First-principles data

Compound & Space group & Case & Functional & Remark & top zone-centre optical mode [1/cm] \\
\hline
TiIrP & #216 & under an applied pressure of 2 GPa & HSE06 & without LO-TO splitting & 308 \\